DFT results

AuCuIrTi (space group Pmmm) was studied in PBEsol, where its formation energy per atom equals -0.3 eV per atom.